r²SCAN gives Ba₂CrNpS₆ [C2/m] a computed lowest direct bandgap of 0.38 eV and a computed electronic band gap Eg with SOC included of 0.05 eV. r²SCAN predicts that Mo₅Ge₃C [P6₃/mcm] has an average QTAIM atomic volume of Mo of 14.2 Å³, an average QTAIM atomic volume of Ge of 15.5 Å³ and an average QTAIM atomic volume of C of 8.9 Å³. r2SCAN+U shifted to the HSE06 gap predicts that cerium formate [R3m] has a refractive index perpendicular to the c axis at 589 nm of 1.68 and a refractive index nc at 589 nm of 1.66. r2SCAN+rVV10 predicts that K₂BaCaSb₂ [Pmc2₁] has an E_above_hull of 0.0 meV per atom, an E_coh per atom of 2.99 eV per atom, a crystal density of 3.59 g/cm^3 and a formation energy E_f calculated with spin–orbit coupling (SOC) of -1.012 eV per atom. r²SCAN predicts that ScB₁₂H₁₂ [C2/c] has an electron effective mass of 3.00 m_e. HSE gives Na₃SmTm₂Se₆ [C2/m] (remark: 4f levels left out) a computed lowest direct bandgap of 3.14 eV. r²SCAN gives Na2CaPd2O6 [C2/m] a Pd 4d electron count per atom (filled states) of 7.9, a Pd 4d-band center vs. VBM (occupied states) of -3.84 eV, an O 2p electron count per atom (filled states) of 5.0 and an O 2p-band center vs. VBM (occupied states) of -2.76 eV. r²SCAN gives LiPa2Pt3 [C2/m] an E_f of -0.97 eV per atom. r2SCAN+rVV10 gives CdGaSbTe [R3m] an in-plane (ab) electron effective mass of 0.032 m_e and an electron m* (∥ c) of 0.075 m_e. r²SCAN gives ZrTi₂NiPd₃As₄ [Pm] a Pd 4d electron count per atom (filled states) of 9.2, a centroid of the occupied Pd 4d PDOS (EF = 0) of -3.90 eV, an As 4s electron count per atom (filled states) of 1.6, a centroid of the occupied As 4s PDOS (EF = 0) of -12.07 eV, an As 4p electron count per atom (filled states) of 3.8 and a centroid of the occupied As 4p PDOS (EF = 0) of -4.18 eV. r2SCAN+rVV10 predicts that Ta₄Pd₃Se₁₂ [C2/m] has an average net Bader charge per Pd atom of -0.02 e, an average net Bader charge per Ta atom of 1.80 e and an average net Bader charge per Se atom of -0.60 e. r2SCAN+rVV10 shifted to the HSE06 gap gives C4H10INO [P21/c] a static refractive index n(0) of 1.71, an electronic dielectric constant of 2.91, a 589 nm refractive index of 1.73, a birefringence in the long-wavelength limit of 0.039, a Δn at 589 nm of 0.043 and an Abbe number (νd) of 37.